{"formula": "HfZrO4", "sg": "Pc", "case": "Y on Zr's site next to interstitial H, polar orthorhombic phase, Hf and Zr in alternate (001) planes, charge -1, spin 1/2, about C1 symmetry, nucleus: Hf with 7 O at 2.04 to 2.28 Å and 1 H at 2.40 Å, 3.38 Å from the atom with the most spin", "xc": "DFT-HSE06", "remark": "hardly checked against measurements for such a metal; this charge is never the stable one; the isotropic part lacks core polarization", "smallest-magnitude principal value of the ¹⁷⁷Hf hyperfine tensor [MHz]": -7.48, "¹⁷⁷Hf principal hyperfine coupling constant (middle by magnitude) [MHz]": -9.61, "principal component of A(¹⁷⁷Hf) with the largest absolute value [MHz]": -10.6}
{"formula": "gaseous MnCp(CO)(N2)", "case": "name: carbonyl(cyclopentadienyl)(dinitrogen)manganese", "xc": "ωB97M-V//ωB97X-D3(BJ)", "remark": "the singlet is spin-contaminated, so the true gap may differ much; a ground state's spin is unsure", "Eel(S = 0) − Eel(S = 1) [eV]": 0.35}
{"formula": "HBr on GaN(0001) with one in four top Ga atoms left bare and the other three H-capped", "case": "coverage 0.95 per nm², reacted: split into Br (on Ga) and H2 (with H from the surface, unbound), 1 Br-H bond opened", "xc": "RPBE-D3//r2SCAN+rVV10", "remark": "not checked against measurements; the slab has an unscreened polarization field; other products may be lower", "ΔE_ads, reactive, from the gas phase (exothermic < 0) [eV]": -1.47}
{"formula": "pristine Ta(110)", "case": "Hf atom (bonded to 3 N, H and C, and to Ta of the surface) of intact adsorbed HfCp(NMe2)3, adsorbed at an areal density of 0.81/nm²", "xc": "RPBE ΔSCF on r2SCAN+rVV10 geometries", "remark": "its lab check passed, but had no case like this; partly dissociated, with a bond stretched by over 18%; its calibration, in a metal, may not carry over; less sure for a transition metal in a compound", "BE(Hf 4f7/2) relative to the Fermi edge with single-line experimental calibration [eV]": 15.08}
{"formula": "hydroxylated monoclinic ZrO2(001), with 7.5 bridging OH per nm², after adsorbing 5.6 HF per nm²", "case": "1.07 nm² cell", "xc": "rev-vdW-DF2//r2SCAN+rVV10", "remark": "a lower structure may exist; a rebuilt layer, which a real surface needn't reach", "E_vac(modified) − E_vac(unmodified), each relative to the potential deep in the slab [eV]": -0.17}
{"formula": "Ti diffusion along the Σ13 (31-40)[0001] symmetric tilt grain boundary in hcp Ru", "xc": "DFT-r2SCAN", "remark": "this method missed its lab check", "vacancy-mediated migration barrier of substitutional Ti on Ru sites along [0001], as an Ti–vacancy pair [eV]": 1.62, "vacancy-mediated migration barrier of substitutional Ti on Ru sites along [5-720], as an Ti–vacancy pair [eV]": 1.77, "diffusion barrier of the Ti interstitial or interstitialcy along [0001] [eV]": 1.10}
{"formula": "the aqueous cleavage of the Si-O bond of Si(CH3)2-O in the ring Si(CH3)2O(SiH2O) (a cluster model of a low-k organosilicate) by HF", "case": "3 further explicit waters, etchant at 1 mol/L, associative path", "xc": "ωB97M-V/C-PCM//B3LYP-D4", "remark": "this method missed its lab check; a structure keeps a stray imaginary mode", "Gibbs free energy difference ΔG at 25 °C of transition state 1 (Si-F formation accompanied by H transfer) with respect to the sum of the isolated reactants [kJ/mol]": 41.1, "ΔG of the adduct intermediate with respect to the separate reactants at 25 °C [kJ/mol]": 37.3, "G_rel(TS2) at 25 °C (Si–O bond rupture, isolated reactants = 0) [kJ/mol]": 48.7}
{"formula": "H-decorated O vacancy near the interface of amorphous SiO2 on amorphous InGaZnO4", "case": "z = 1.5 Å into amorphous SiO2, with z = 0 at interface 2", "xc": "HISS", "remark": "one site in one model; one charge is only metastable; the passivant doesn't stay bonded at the defect; includes a wider rearrangement of the stack; an unsure charge correction; the same calculation in HSE06 missed its lab check", "(+3/+1) charge transition level above the a-InGaZnO4 VBM [eV]": 4.14}
{"formula": "the reaction MoO2I2* → MoO2I* + I* on Mo(321) precovered with 7.2 CO per nm²", "case": "1.11 nm² cell", "xc": "optB88-vdW//rev-vdW-DF2", "remark": "the same calculation in rev-vdW-DF2 missed its lab check on clean surfaces' barriers; the saddle has no imaginary mode on a rigid slab; the surface itself rearranges; the layer rearranges into a higher form than its reference, and a lower one may exist", "apparent activation barrier, referenced to the gas-phase reactant [eV]": -4.59, "difference in gas-referenced transition-state energy between the covered and clean surfaces (covered − clean) [eV]": 2.11}
{"formula": "amorphous InGaZnO4", "case": "O atom (bonded to 2 In and 1 Ga; 3.27 Å from the defect) at interstitial H (charge -1; as a hydroxyl; nearest metals Ga at 2.6 Å, Ga at 2.7 Å, In at 2.9 Å, Ga at 3.0 Å and Ga at 3.4 Å)", "xc": "DFT-r2SCAN", "remark": "such values missed their lab check; a learned potential made the glass; metals trap two of the electrons, and in HSE06 such forms are almost never as stable as charge +1; includes a lasting rearrangement of the glass", "oxygen-17 quadrupolar coupling C_Q [MHz]": 3.66, "asymmetry ηQ of the quadrupole coupling tensor": 0.84}
{"formula": "a-SiOₓ (x = 1.5, Si44O66 model)", "case": "one Ar atom, at one cell's bottleneck, in a ring of 10 Si and 9 O atoms, centred 2.53 Å from the nearest atom of the undisturbed glass, closest contact Ar to O 2.73 Å", "xc": "r2SCAN on r2SCAN+rVV10 geometries", "remark": "not checked against measurements; the glass is a bond-switching model", "percolation barrier for permeation through the glass, measured from the free gas [eV]": 0.49, "diffusion activation energy ED (maximum along the most favourable pathway through the glass, measured from the most stable site) [eV]": 0.55}
{"formula": "polar orthorhombic (Pca21) Hf0.5Zr0.5O2 with Sr on 3.12% of the cation sites and compensating vacancies on 1.56% of the O sites", "case": "(001) film at 0% biaxial strain, one quasi-random Zr16Hf15SrO63 cell, uniform polarization reversal with the polar and spacer layers swapping roles", "xc": "DFT (LDA)", "remark": "the same calculation in r2SCAN+rVV10 missed its lab check; real films switch at far lower fields", "intrinsic Ec from the steepest slope of the path (forward) [MV/cm]": 10.6, "intrinsic coercive field from the maximum slope of the switching path, backward [MV/cm]": 9.6}
{"formula": "trigonal Si3N4", "sg": "P31c, trigonal", "case": "α-Si3N4 structure type, shear on the (0001) plane along [-12-10], all other stress components relaxed", "xc": "DFT-r2SCAN", "remark": "the indices depend on the axes' setting, which may be turned 180° about c from the usual one", "lowest q = 0 optic-mode frequency at shear strain γ = 29.8% (negative for an unstable mode) [THz]": 4.92}
{"formula": "tetragonal (P42/nmc) Hf0.5Zr0.5O2 with C on 3.12% of the anion sites and compensating vacancies on 3.12% of the O sites", "case": "stress-free, one quasi-random Hf16Zr16C2O60 cell", "xc": "r2SCAN+rVV10", "remark": "not checked against measurements", "Hill bulk modulus, BH [GPa]": 192, "Hill average of the shear modulus, μH [GPa]": 68}
{"formula": "tetragonal Ta4N3", "sg": "I4/mmm, tetragonal", "case": "interstitial fluorine (F(i)) diffusion, kick-out of N by F, fastest direction, nearly isotropic, 1 bar each of HF and H2, dilute limit, no compound formation", "xc": "RPBE + harmonic transition-state theory on rescaled r2SCAN geometries and vibrations", "remark": "not checked against measurements", "log10 permeability in atoms/(m·s) at 100 °C": -57.0, "log10 permeability in atoms/(m·s) at 400 °C": -23.7, "log10 permeability in atoms/(m·s) at 800 °C": -8.1}
{"formula": "alpha-Al2O3", "sg": "R-3c, rhombohedral", "case": "magnesium-zinc pair (Mg(Al)–Zn(Al)), most stable configuration of each charge state", "xc": "DFT-HSE06", "remark": "the supercell may bias an open shell's anisotropy; not checked against measurements", "∂E^f/∂ε_biax, (001) plane, tensile ε > 0, q = -1, EF = VBM [meV/%]": -337, "strain derivative of the defect formation energy for uniaxial stress along [100] (tensile strain positive), charge state -1, EF at the VBM, minimum over defect orientations [meV/%]": -138, "max. dE_f/dε over orientations (uniaxial stress ∥ [100], tensile ε > 0, q = -1, EF = E_VBM) [meV/%]": -106}
{"formula": "Si-Ge bond breaking by H2O in the water-solvated Si(OH)3-Ge(GeH3)3 cluster model of SiGe", "case": "associative mechanism in pure water, 3 extra explicit H2O, alternative to the lowest-energy path found", "xc": "r2SCAN-D4/SMD//B3LYP-D4", "remark": "this method missed its lab check; ωB97M-V's barriers for Ge and SiGe are far above those from measured etch rates", "effective activation Gibbs energy at 25 °C (maximum rise above the lowest preceding minimum, reactants included) [kJ/mol]": 59.9}
{"formula": "Si–Sn bond cleavage in SiH2(OH)-SnH3 (a cluster model of SiGeSn) by F⁻ in aqueous solution", "case": "with 3 extra explicit water molecules and 1 M etchant, via an associative route", "xc": "r2SCAN-D4/SMD//B3LYP-D4", "remark": "this method missed its lab check; rough, as its top isn't a saddle", "effective activation Gibbs energy at 25 °C (maximum rise above the lowest preceding minimum, reactants included) [kJ/mol]": 34.4, "log10 of the pseudo-first-order Eyring rate constant per bond in s⁻¹ at 25 °C and 1 mol/L etchant": 6.8}
{"formula": "dissociation of adsorbed MoO2Br2 into adsorbed MoO2Br and Br on O-covered, Si-terminated tetragonal MoSi2(112) (12.1 O nm⁻²)", "case": "A = 1.24 nm²", "xc": "r2SCAN+rVV10//rev-vdW-DF2", "remark": "the same calculation in rev-vdW-DF2 missed its lab check on clean surfaces' barriers; the surface itself rearranges; the layer rearranges into a higher form than its reference, and a lower one may exist; the layer has a lower arrangement that the search missed; may include a further rebuilding of the surface", "reverse activation energy relative to the separately adsorbed products [eV]": 2.07}
{"formula": "a-GaZnO (Ga:Zn = 2:1)", "case": "O atom (bonded to 2 Ga and 1 Zn at 1.82 to 2.03 Å) (the lower in coupling of 2 such), no defects, quench #3", "xc": "DFT-r2SCAN", "remark": "such values missed their lab check; a learned potential made the glass; the sign means little, as η is near 1", "oxygen-17 quadrupolar coupling C_Q [MHz]": -5.14, "asymmetry ηQ of the quadrupole coupling tensor": 1}
{"formula": "monoclinic HfO2(010) between W(110) electrodes with 5.6 more O per nm²", "case": "O atom (bonded to 3 Hf at 2.04 to 2.09 Å; 3.0 Å from the defect's centre; 4.4 Å into the monoclinic HfO2(010) from the electrode's outer plane) at Si on Hf's site (2.0 Å into the monoclinic HfO2(010) from the electrode's outer plane) in a stack", "xc": "PBEsol ΔSCF on r2SCAN geometries", "remark": "atoms' shifts narrowly missed their lab check; one small model of the interface; includes a wider rearrangement of the stack; the oxide's binding energies are probably too high", "O 1s CEBE (zero at EF, scale calibrated to one measured line) [eV]": 530.91}
{"formula": "Cl migration toward the interior of Ti5Si3 at its Si/Ti-terminated (0001) facet", "case": "starting at the energetically preferred surface site and ending at the preferred site in the first 2.15 Å below the surface, 2.1 Cl atoms/nm²", "xc": "r2SCAN+rVV10 on rescaled rev-vdW-DF2 geometries", "remark": "not checked against measurements; the slab may have a lower magnetic state", "overall activation barrier Ea (not ZPE-corrected) [eV]": 4.24}
{"formula": "W", "sg": "Pm-3n", "case": "La migration by the vacancy mechanism, on W's site, paired with a vacancy of W", "xc": "DFT-r2SCAN", "remark": "not checked against measurements", "migration barrier Em (∥ [010]) [eV]": 5.57, "upper-bound activation energy for migration in three dimensions [eV]": 6.09, "highest saddle-point energy for solute jumps, relative to the most stable solute–vacancy pair [eV]": 5.57, "vacancy–solute binding energy, positive for attraction [eV]": 4.01}
{"formula": "incoming C atom adsorbed on Rh(211) with 5.6 C per nm² already on the surface", "case": "A = 1.07 nm²", "xc": "rev-vdW-DF2", "remark": "the layer has a lower arrangement that the search missed", "net Bader charge of the adsorbate [e]": -0.49, "work function change upon adsorption, ΔΦ [eV]": 0.13, "highest-frequency harmonic mode of the adsorbate [cm^-1]": 614}